Formula; Symmetry; Method; Calculated band gap of the free-standing monolayer [eV]
Si2Te; #59; vdW-DF-cx; 0.00
Hf3Se2; I4/mmm; vdW-DF-cx; 0.00